Calculated properties

## unsupported (100) nanosheet comprising 6 cationic layers of orthorhombic Pca21-ZrO2, polar c axis, 2 NH substituting for O per face in a 26 Å² surface cell
PBEsol on r2SCAN+rVV10 geometries results
remark: not checked against measurements
surface energy (mean of both faces, relative to the crystal and free NH3 and H2O at 0 K): 2.69 J/m²
energy relative to the bulk monoclinic (P21/c) phase and free NH3 and H2O at 0 K: 772.3 meV per cation
energy of the crystal that it was cut from relative to the bulk monoclinic (P21/c) phase: 52.3 meV per cation
energy change from the bare film (per O replaced by NH, taking up NH3 and giving off H2O, negative if favorable): 0.990 eV

## free-standing (111) slab of cubic (Fm-3m) HfO2 with 4 cation layers, bare slab, symmetry preserved
r2SCAN+rVV10 results
remark: not checked against measurements; keeps its phase only while its symmetry is held
surface energy (mean of both faces): 1.34 J/m²
energy relative to the bulk monoclinic (P21/c) phase: 663.5 meV per cation
energy above the lowest structure found for this film: 21 meV per cation
magnitude of the difference between its faces' vacuum levels: 0.00 eV

## isolated slab with 8 metal-atom layers built from bulk P21/c Hf0.5Zr0.5O2 in the (110) orientation, alternating planes of hafnium and zirconium, uptake of 3 H2O per 38 Å² cell on each face
LDA on r2SCAN+rVV10 geometries results
remark: the same calculation in r2SCAN+rVV10 missed its lab check
surface energy (mean of both faces, relative to the crystal and free H2O at 0 K): -0.65 J/m²
energy change from the bare film (per H2O taken up, negative if favorable): -1.817 eV

## a free-standing (001) film of 10 cation layers cut from rutile (P42/mnm) TiO2, 2×2 cell, with 4 NH3 taken up on each face per 84 Å² cell
one-shot HSE06 on r2SCAN+rVV10 orbitals and geometries results
remark: not checked against measurements
surface energy (mean of both faces, relative to the crystal and free NH3 at 0 K): 0.57 J/m²
energy change from the bare film (per NH3 taken up, negative if favorable): -0.974 eV

## tantalum disilicide (space group P6422), (10-11) surface, outer planes as cut: Ta/TaSi/Si/Si at depths of 0.0/0.6/1.1/1.7 Å
RPBE//rev-vdW-DF2 results
remark: not checked against measurements
surface energy (at mid-range chemical potentials): 2.69 J/m²

## scandium trialuminide (space group Pm-3m), (100) surface, outer planes as cut: Al2/AlSc/Al2/AlSc at depths of 0.0/2.0/4.1/6.1 Å
rev-vdW-DF2 results
remark: not checked against measurements
surface energy (at mid-range chemical potentials): 1.48 J/m²
surface energy (Al-poor limit): 1.69 J/m²
surface energy (Al-rich limit): 1.28 J/m²

## Ni2Al3 (space group P-3m1), (10-10) surface, outer planes as cut: AlNi/AlNi/Al/AlNi at depths of 0.0/1.2/2.3/3.5 Å, axes: 4.0 × 4.0 × 4.9 Å
rev-vdW-DF2 results
remark: not checked against measurements
surface energy (at mid-range chemical potentials): 2.19 J/m²
surface energy (Al-poor limit): 2.10 J/m²
surface energy (Al-rich limit): 2.27 J/m²

## ruthenium monoaluminide (space group Pm-3m), (5 4 -1) free surface, stepped surface with (110) terraces, unreconstructed
r2SCAN+rVV10 on rescaled PBEsol geometries results
remark: not checked against measurements; run without spin, though a magnetic state lies lower
surface energy: 2.90 J/m²

## nickel monoaluminide (space group Pm-3m), (5 5 -1) free surface, miscut from (110), not reconstructed, second most favorable edge in PBEsol at the middle of the chemical potential range, most undercoordinated atom Ni with 7 neighbors, 0.5 Al atoms per period short of the bulk-plus-terrace count
GGA-PBEsol results
remark: not checked against measurements
surface energy (chemical potentials midway between the pure elements' limits): 2.04 J/m²